solid Pd(C8H5F3NO)2 (C8H5F3NO has SMILES [O-]C(=Cc1ccccn1)C(F)(F)F) (molecular solid, space group: P$\bar{1}$, formula units per primitive cell: 2) was studied in rev-vdW-DF2 (remark: this method missed its lab check on differences between like compounds; this functional's sublimation energies depend on the pseudopotentials), where its static energy of sublimation ΔE$_{sub}$, phonons and molecular vibrations excluded equals 147.8 kJ/mol, its heat of sublimation at 298 K (approximated as static energy − 2RT) equals 142.8 kJ/mol, its negative of the intermolecular lattice energy equals 149.6 kJ/mol and its conformational energy change from the in-crystal to the relaxed gas-phase geometry equals -1.9 kJ/mol. the aqueous cleavage of the Ga-P bond of GaCl2(H2O)-PH2 (a cluster model of GaP) by acid hydrolysis with H3O⁺ (3 further explicit waters, etchant at 1 mol/L, hydrolysis) was studied in ωB97M-V/C-PCM//B3LYP-D4 (remark: this method missed its lab check; the change with temperature is unreliable; the metal has fewer neighbors than in many solids, so may react far more easily than its film; the metal may hold too few waters; ωB97M-V's barriers on metals are below measured ones), where its log10 of the pseudo-first-order Eyring rate constant per bond in s⁻¹ at 80 °C and 1 mol/L etchant equals 2.7 and its log10 of the pseudo-first-order Eyring rate constant per bond in s⁻¹ at 160 °C and 1 mol/L etchant equals 2.6. Within RPBE, cubic tantalum carbide (remark: not checked against measurements; the phonons aren't converged) is found to have a ρλ at constant λ of 7.10 ×10⁻¹⁶ Ω m². Within r2SCAN, the Ir(111)/Si-terminated 3C-SiC(111) coincidence interface containing B (lowest-energy interstitial position, area per solute 0.77 nm², commensurate at 4:3 surface cells, twist angle of 30°, in-plane strains of 1.9% and 1.9% in SiC) (remark: not checked against measurements; an idealized interface, with no sites tried inside the SiC) is found to have an energy change on moving the solute from an interstitial site in bulk Ir to the segregation site of -1.20 eV. Within transition-state theory on ωB97M-V//r2SCAN+rVV10, the reaction O-H* + Ru(EtCp)2 → O-Ru(EtCp)* + EtCpH (Ru(EtCp)2 = bis(ethylcyclopentadienyl)ruthenium) at a full inhibitor layer of bis(dimethylamino)dimethylsilane (bound by SiMe2(NMe2)2 + H* → SiC4H12N* + C2H7N; 2.3 per nm²) on hydroxylated m-ZrO$_{2}$($\bar{1}$11) surface (4.5 bridging OH/nm²) (A = 1.33 nm², P = 10 Pa) (remark: not checked against measurements; from a constrained structure, not a true saddle; the final products' energy is unknown; the reference layer relaxed to a lower form; with estimated vibrations) is found to have a log10 of the net rate per site in s⁻¹ at 150 °C, ignoring competing reactions of -77.1, a log10 of the net rate per site in s⁻¹ at 250 °C, ignoring competing reactions of -62.7 and a log10 of the net rate per site in s⁻¹ at 350 °C, ignoring competing reactions of -52.9. Within HSE06 (partly with r2SCAN force constants) + T-matrix and Boltzmann transport, Be on the Al site (BeAl) in aluminum nitride (defects of charge -1, no scattering by free electrons or holes, mean over crystal directions) (remark: the same calculation in r2SCAN missed its lab check on dopants that give free carriers; the defect's scattering is probably a little low) is found to have a lattice thermal conductivity at 300 K for a defect concentration of 1 × 10¹⁷ cm⁻³ of 340 W/mK, a phonon thermal conductivity at 300 K and a defect density of 1 × 10¹⁸ cm⁻³ of 339 W/mK, a lattice thermal conductivity κ$_{l}$ (300 K, 1e19 defects/cm³) of 328 W/mK, a 300 K lattice thermal conductivity at a defect density of 1E20 cm-3 of 259 W/mK and a phonon heat conductivity for 1 × 10²¹ defects per cubic centimeter at 300 K of 130 W/mK. Within scalar-relativistic PBE0, an isolated pair of neutral He and Re atoms (lowest electronic state found, spin-unrestricted) (remark: unlike r2SCAN's) is found to have a net number of unpaired electrons at 1.5 Å of 3. Within rev-vdW-DF2//r2SCAN+rVV10, an inhibitor layer of ethanethiol (bound by EtSH → C2H5S* + ½ H2) on clean Mo(110) (A = 1.54 nm² per cell) (remark: r2SCAN+rVV10 missed its lab check on layers' densities and losses) is found to have a full-layer coverage, until sites run out or further molecules gain over 2.0 eV less than the first of 6.5 molecules per nm². Ti on Si's site next to interstitial H in beta-Si3N4 (P63/m) (charge 0, spin 1/2, about Cs symmetry, nucleus: Si with 4 N at 1.67 to 1.74 Å, 3.2 Å from the atom with the most spin) was studied in HSE06, where its Voronoi spin population of the atom equals 0.007 electrons, its atomic s spin population ρ$_{s}$ (PAW sphere) equals 0.003 electrons and its net p-electron spin within the atom's projector augmented-wave sphere equals 0.004 electrons. Cr on the Cd site (CrCd) in greenockite (cadmium sulfide) was studied in DD-RSH-CAM (remark: this method missed its lab check), where its highest stable defect charge state equals 1 e and its lower limit of the stable charge states equals 0.00 e. Within RPBE//rev-vdW-DF2, the decomposition of surface-bound SiHSiH to 2 surface-bound SiH fragments on the Ru(10$\bar{1}$1) facet (remark: not checked against measurements; an adsorbate has partly split) is found to have an energy of reaction with all species adsorbed separately of -0.03 eV. a germanium dangling bond with three germanium neighbors after hydrogen addition, close to the interface of HfO$_{2}$ with Ge(001) (d = 0.4 Å into Ge, interface 1: upper Ge(001)/HfO$_{2}$) was studied in HISS (remark: one site in one model; a lower structure may be missing; not checked against measurements), where its E(products) − E(reactants) for passivation by atom exchange with molecular H$_{2}$, with ε$_{F}$ at germanium midgap equals -0.51 eV. An O atom (bonded to 4 In; 3.43 Å from the defect) at interstitial H (charge -1; as a hydroxyl; nearest metals In at 2.7 Å, In at 2.7 Å, In at 2.8 Å, In at 3.0 Å and In at 3.1 Å) in In$_{2}$O$_{3}$ (amorphous) was studied in r2SCAN (remark: not checked against measurements; a learned potential made the glass; it may ionize in a larger cell; metals trap two of the electrons, and in HSE06 such forms are almost never as stable as charge +1; without the cell's charged background, about 0.2 eV higher per unit of positive charge; with the core hole its sign may differ), where its initial-state O 1s core-level shift (CLS) from the mean O binding energy in the defect-free film equals 0.62 eV and its O 1s binding energy shift in the initial-state approximation, relative to the same atom without the defect equals -0.20 eV. Si$_{4}$O$_{5}$N$_{2}$/Si(001) interface with a nearby oxygen vacancy (interface 1, depth 0.6 Å into a-Si$_{4}$O$_{5}$N$_{2}$, 2 silicon neighbors) was studied in HSE06 (remark: one site in one model; this method missed its lab check), where its A$_{iso}$(29Si) of the atom with the highest spin population, q = +1 equals -755.9 MHz. 2H-WSe$_{2}$ (space group P63/mmc) with V replacing 3.12% of the W atoms (5.0×10²⁰ cm⁻³) (bulk layered compound, periodic impurities in the neutral charge state, lattice vectors from r2SCAN+rVV10 before doping, SOC off) was studied in r2SCAN on r2SCAN+rVV10 geometries (remark: not checked against measurements), where its hole–dopant coupling strength (RMS matrix element × cell volume, Δk = 0.95 Å⁻¹, 0.27 eV from the VBM) equals 47 eV Å³. Within HSE06-D3(BJ)//r2SCAN+rVV10, the reaction Si3H8(g) + H* → SiH3* + Si2H6(g) (exchange with a surface group; the molecule's Si atom gives one of its own H atoms to the leaving group, and takes the surface's) at a surface Si atom on H/Si(001)-(2×1) with ε∥ = −1.5% (A = 2.29 nm² per surface cell) (remark: not checked against measurements; a higher saddle may lie on the way) is found to have an activation energy from the adsorbed state of 1.99 eV, an E$_{TS}$ − E(separated reactants) of 1.35 eV, a backward barrier from the adsorbed products of 2.12 eV and an overall energy barrier including desorption (largest rise from any state to a later one) of 1.99 eV. Within PBEsol, an isolated Ir adatom on Ir(111) with in-surface Al at a concentration of 1/4 ML (remark: not checked against measurements; the added element's arrangement is assumed) is found to have a minimum activation energy for surface diffusion by hopping of 0.366 eV. the reaction AlH(CH3)2Cl* + Ti(CH3)Cl2* → Ti(CH3)2Cl2* + AlH(CH3)Cl* on Al-terminated γ-TiAl(110) was studied in RPBE//rev-vdW-DF2 (remark: a bond is so stretched that an adsorbate may be little more than its pieces; may include the slab's own magnetism; close to its periodic image, so may depend on the cell's size; a lower path, on which other bonds change too, may exist; the barrier may be far too high, as the path may not begin at the reactant's lowest pose; only an estimate, as no saddle converged), where its E$_{act}$ vs. separately adsorbed reactants equals 1.04 eV. Within HSE06-D3(BJ)//r2SCAN+rVV10, tetrakis(dimethylamido)molybdenum adsorbed on amorphous HfO$_{2}$ surface with an OH density of 6.7 nm⁻² (A = 1.19 nm² per cell) (remark: not checked against measurements; a structure isn't fully relaxed; one patch of a glass that a learned potential made) is found to have a molecular ΔE$_{ads}$ (negative for binding) of -1.39 eV. the reaction Zr(N(CH3)2)2* → Zr(N(CH3)2)* + N(CH3)2* on Si-terminated ZrSi2(021) (axes c < a < b) was studied in harmonic transition-state theory on rev-vdW-DF2 (remark: this method missed its lab check on barriers), where its log10 of the forward rate constant in s⁻¹ at 200 °C equals 3.5, its log10 of the forward rate constant in s⁻¹ at 300 °C equals 5.2, its log10 of the forward rate constant in s⁻¹ at 400 °C equals 6.4 and its log10 of the reverse rate constant in s⁻¹ at 300 °C, per site at unit coverages equals 1.6. An F atom (bonded to Ga of the surface; F-surface Ga 1.76 Å) of reacted XeF2 (split into Xe (on Zn) and 2 × F (on Ga)) on bare non-crystalline InGaZnO$_{4}$ (adsorption density 0.86 nm⁻²) was studied in PBEsol ΔSCF on r2SCAN+rVV10 geometries (remark: not checked against measurements; one small patch, and a learned potential made the glass; other products may be lower), where its ΔE$_{B}$(F 1s) relative to Xe-bonded F in XeF$_{2}$ gas equals -1.21 eV. The reaction Si-F + HCl → Si-Cl + HF of one molecule with one Si-F bond in FSG dielectric (SiOF) with [F] = 7 at.% (Si$_{36}$F$_{8}$O$_{68}$) (at one 1.57 Å bond picked as typical, with the attacked Si bonded to 1 F and 3 O, and the leaving F to 1 Si, at the transition state) was studied in r2SCAN+rVV10 (remark: the glass is a bond-switching model), where its wavenumber of the imaginary mode with the remaining glass immobilised equals 465 cm-1, its separation between the Si under attack and the departing F equals 1.84 Å, its interatomic distance from the attacked Si center to the Cl of the reacting molecule equals 2.35 Å, its d(Cl_molecule–H_transferred) equals 1.49 Å and its distance between the leaving F and the transferred H equals 1.21 Å. The Na-vacancy pair (NaZn–VO) in zinc oxide (ground-state structure at each charge state q) was studied in r2SCAN (remark: not checked against measurements), where its relaxation volume ΔV$_{rel}$ of the +1 charge state, Fermi energy at the valence band edge equals 13.2 Å3, its defect relaxation volume in charge state +1 at E$_{F}$ = E$_{CBM}$ equals 14.9 Å3, its formation energy shift per percent of tensile biaxial (001) strain, q = +1, at E$_{F}$ = E$_{V}$ equals -158 meV/%, its minimum ∂E$_{form}$/∂ε over orientations, uniaxial tension along [100] with lateral relaxation, charge state +1, Fermi level at E$_{v}$ equals -44 meV/% and its upper limit over orientations of the formation energy vs. tensile strain slope, uniaxial stress along [100], charge +1, Fermi energy at the valence band edge equals -41 meV/%. Within PBEsol, substitutional Cl on the Al site at the Σ3 (112)[1$\bar{1}$0] symmetric tilt grain boundary of CsCl-type RuAl (one segregated atom for every 0.87 nm² of boundary) (remark: not checked against measurements) is found to have a solute-induced change in the work of separation per solute atom in the Rice-Wang model, lowest-energy site on either fracture surface (negative = embrittling) of -2.99 eV. Within r2SCAN-D4/SMD//B3LYP-D4, the aqueous oxidation of the Ge-Si bond of Ge(GeH3)(SiH3)(OH)-SiH3 (a cluster model of SiGe) by HO2⁻ (3 further explicit waters, etchant at 1 mol/L, multistep oxidation) (remark: this method missed its lab check) is found to have a free energy of the pre-reaction complex with respect to the isolated reactants at 25 °C of 1.4 kJ/mol, a relative Gibbs energy of TS1 (Si-O formation, 25 °C, separated reactants taken as zero) of 20.5 kJ/mol, a ΔG for forming the first intermediate from the separated reactants at 25 °C, prior to bond cleavage of 2.0 kJ/mol, a ΔG‡(TS2) with respect to the separated reactants for Ge–Si bond scission at 25 °C of 20.1 kJ/mol, a G$_{rel}$ of Int2 (bond cleaved without replacement, T = 25 °C, isolated reactants as zero) of -6.0 kJ/mol and a Gibbs energy of the third transition state relative to the separated reactants (Ge-O forms and O-O breaks, 25 °C) of 11.9 kJ/mol. Within r2SCAN+rVV10//rev-vdW-DF2, the reaction Al(hfac)(CH3)2* → Al(CH3)2* + hfac* on Rh(111) (hfac: hexafluoroacetylacetonate) (remark: the same calculation in rev-vdW-DF2 missed its lab check; DFT didn't follow the whole path; the slab's lower magnetic state isn't used) is found to have a transition-state energy referenced to the vapor-phase reactant of -2.23 eV. interstitial Mo in amorphous Nb$_{2}$O$_{5}$ (charge state q = +1, electron chemical potential at midgap, average over the cells' most stable sites) was studied in r2SCAN+rVV10 on r2SCAN geometries (remark: not checked against measurements; a learned potential made the glass), where its insertion energy relative to bulk Mo equals -0.74 eV and its solution energy relative to a free Mo atom equals -6.72 eV. monoclinic P21/c Hf$_{0.5}$Zr$_{0.5}$O$_{2}$ with 6.25% cation-site Er doping and 1.56% of O sites vacant for charge compensation (epitaxially strained to the (001) plane of the polar phase at +2% biaxial strain, in its own lowest-energy orientation, single Hf$_{15}$Zr$_{15}$Er$_{2}$O$_{63}$ SQS) was studied in PBEsol (remark: not checked against measurements), where its smallest pseudocubic lattice constant equals 5.150 Å, its intermediate-length cell edge in the pseudocubic setting equals 5.157 Å and its longest pseudocubic lattice parameter equals 5.357 Å. Within scalar-relativistic r2SCAN, a free pair of neutral krypton and mercury atoms (spin treatment: unrestricted, state: lowest found) is found to have a ⟨S**2⟩ at r = 1.4 Å of 0.00, a ⟨S**2⟩ at r = 1.5 Å of 0.00, a ⟨S**2⟩ at r = 1.6 Å of 0.00, a ⟨S**2⟩ at r = 1.8 Å of 0.00, a ⟨S**2⟩ at r = 2 Å of 0.00 and a ⟨S**2⟩ at r = 2.2 Å of 0.00. O interstitial at the Σ27 boundary joining (1 $\bar{4}$ 1) and ($\bar{1}$1 $\bar{4}$ 5) planes of two bcc W grains, asymmetric, misorientation 35.4° (rank 3 among 88 sites, lowest MLIP energy first, solute density 0.78 nm⁻²) was studied in RPBE (remark: not checked against measurements), where its segregation energy E$_{seg}$, referenced to the lowest-energy site in bulk W (negative means segregation is favorable) equals -3.03 eV. Within LAK, substitutional Al on the Ru site in the Ru(0001)/amorphous SiO$_{2}$/Ru(0001) stack with 1.1 extra O atoms per nm² (electrode termination layer at interface 1, bonded to 1 O and 9 Ru atoms, sheet density 10.5×10¹³/cm²) (remark: one site in one model; not checked against measurements) is found to have a defect formation energy, Fermi level at that of the electrode, fcc Al and hcp Ru references of -1.55 eV. diffusion of the Al vacancy along the Σ11 (113)[1-10] symmetric tilt grain boundary in L12 Al3Sc was studied in RPBE (remark: not checked against measurements), where its [1$\bar{1}$0] migration barrier equals 0.65 eV, its [33$\bar{2}$] migration barrier equals 1.03 eV, its lowest activation energy for migration along the boundary minus that in the bulk equals -0.26 eV and its migration barrier in the easiest direction minus the bulk's, plus the segregation energy equals -0.21 eV.